First-principles data

According to HSE06 hybrid DFT, Ca₆SiN₂Se (Cmmm) has a calculated minimum direct band gap of 0.94 eV, a density ρ of 2.87 g/cm^3 and a formation energy ΔE_cp relative to the most competing phases of -8 meV/atom.